Simulation summary

Compound & Symmetry & Case & measured & Theory & Remark & Result \\
\hline
Ge1 O8 Pb1 Si1 Sn1 & No. 44 & - & - & PBEsol & without LO-TO splitting & highest Γ-point phonon frequency 769 cm⁻¹ \\
Co3NiSi4 (cobalt nickel silicide) & No. 146 & uniaxial ε_[1-100] = -4.5%, ε⊥ = 0 & - & PBEsol & - & mean distance to the closest neighbouring atom 2.260 angstrom; shortest Si–neighbor distance in the first coordination shell 2.225 angstrom; distance from Si to its farthest first-shell neighbor 2.753 angstrom \\
Hf3TiSe8 & C2/m & - & - & LDA & - & ρ_calc 7.427 g/cm3; mean distance to the closest neighbouring atom 2.549 angstrom; cell length a 12.99 angstrom; lattice parameter b 7.274 angstrom; length of lattice vector c 5.749 angstrom; angle β between the conventional lattice vectors a and c 90.21 deg \\
Mn1 S1 Se1 Zn1 & No. 156 & -1.6% isotropic strain within the (0001) plane & - & PBE & - & (0001) out-of-plane strain 1.266 % \\
Ba3ZrSn2O9 (barium zirconium tin oxide) & No. 65 & - & - & vdW-DF-cx & - & computed minimum direct band gap 2.004 eV \\
spinel CoGa2O4 & - & +1% [110] uniaxial strain & - & revPBE & - & magnetic moment per atom 0.00 μ_B/atom \\
RuCu intermetallic & No. 187 & - & - & PBEsol & - & lowest zone-centre optic mode frequency (negative when imaginary) 127.0 cm⁻¹ \\
PbSiN2 & P3m1 & - & - & PBE+rVV10L & doubtful & electron band mass 0.59 m₀ \\
Mg1 S1 Se1 Zn1 & No. 156 & - & - & GLLB-SC & - & computed band gap Eg 3.44 eV \\
ScCu & Pm-3m & on the lattice of ScAg & - & PBE & - & electronic density of states near the Fermi level (within about 0.2 eV) 0.825 states/eV per atom; average electron speed at the Fermi level 4.244 10⁵ m/s; G_VRH 28.48 GPa; VRH Young's modulus 69.60 GPa; single-crystal elastic constant C11 77.81 GPa; single-crystal elastic constant C12 23.65 GPa \\
LaZn2Si2 & Imm2 & - & - & PBEsol & - & cell volume per atom 18.2 A^3/atom \\
Ge3 N8 Zr3 & No. 166 & - & - & PET-OMat-S (machine-learned potential) & - & formation energy -0.60 eV per atom \\
W3Ge2Si4 & C2/m & - & - & PBE & doubtful & electronic density of states near the Fermi level (within about 0.2 eV) 0.120 states/eV per atom \\
wurtzite InSb & - & - & InSb (zincblende, F-43m): bulk modulus 47.4 GPa & PBEsol & - & bulk elastic modulus 43 GPa \\
hexagonal La2O3 & No. 164 & (0001) biaxial strain, ε∥ = -3%, ε⊥ = 0 & unstrained La2O3 (P-3m1): electronic permittivity 4 (refractive index squared) & PBE & - & ε∞ (isotropic average) 4.847 \\
Se1 Sn1 Te1 & No. 156 & fixed PtSeTe cell & - & PBE+D3(BJ) & - & electronic density of states near the Fermi level (within about 0.2 eV) 0.371 states/eV per atom \\
wurtzite GaN & - & -1.5% [0001] uniaxial strain & - & PBEsol & doubtful & longitudinal stress in uniaxial tension (+) or compression (−) -5.014 GPa \\
ordered Cd0.5Zn0.5Te & No. 160 & -1% isotropic strain within the (0001) plane & - & LDA & without LO-TO splitting & highest Γ-point phonon frequency 185 cm⁻¹ \\
RuSi2 (ruthenium silicide) & No. 225 & fixed CoSi2 cell & - & optB88-vdW & without LO-TO splitting & highest Γ-point phonon frequency 376 cm⁻¹ \\
L12 Pt3Zn & No. 221 & fixed Pt3Ag cell & - & PBEsol & - & lowest zone-centre optic mode frequency (negative when imaginary) 98.25 cm⁻¹ \\
C3 Ge1 Si3 Sn1 & No. 156 & - & - & PBEsol & - & cell volume per atom 13.9 A^3/atom \\
TiVC & R3m & - & - & PBE & - & single-crystal elastic constant C13 110.9 GPa; single-crystal elastic constant C33 247.8 GPa; single-crystal elastic constant C44 18.77 GPa; direction-averaged Drude plasma frequency 4.119 eV; ħω_p,ab 3.976 eV; ωp ∥ c 4.389 eV \\
La3FeAl2O9 (lanthanum iron aluminum oxide) & No. 65 & - & - & r2SCAN & doubtful: the run may have ended in a false, metastable or unconverged electronic or spin state & electronic density of states near the Fermi level (within about 0.4 eV) 0.146 states/eV per atom; spin polarization P close to the Fermi level -78.38 %; max. atomic spin moment ms 1.580 Bohr magnetons \\
Nb1 Se2 Ta1 Te2 & No. 187 & - & - & r2SCAN & - & electronic density of states near the Fermi level (within about 0.2 eV) 0.981 states/eV per atom \\